Computed values

We ran PBEsol on substitutional Hf on the Ca site (Hf_Ca) (3-fold site) in Au2 Ca5 in #2 (1 in 20) and found that its energy of substitution is 1.59 eV. We ran PBEsol on a neutral K-site vacancy (V_K) (8-fold site) in F6 K4 Pb1 in #167 (44-atom cell) and found that its mean outward displacement of first-shell atoms from the defect site is 0.304 Å and its largest displacement of a host atom is 0.680 Å.